{"formula": "Ti4Nb3Pd", "sg": "Pmmm", "xc": "r2SCAN+D3(BJ)", "electronic density of states near the Fermi level (within about 0.4 eV) [states/eV per atom]": 1.389}
{"formula": "TiSn2S6", "case": "sheet", "xc": "PBEsol", "calculated largest spacing between adjacent energy levels near the Fermi level [eV]": 0.418, "calculated gap between the highest occupied and lowest unoccupied levels [eV]": 0.418}
{"formula": "Ta2Co", "sg": "I4/mcm", "case": "Ti substituting for Ta, 1 in 16", "xc": "rev-vdW-DF2", "remark": "doubtful: it includes the strain energy of another functional's geometry", "substitution energy [eV]": 0.03}
{"formula": "Ag2HgGeTe2Se2", "sg": "P1", "xc": "r²SCAN", "remark": "doubtful: so small a gap may close between the k-points", "calculated energy band gap [eV]": 0.06}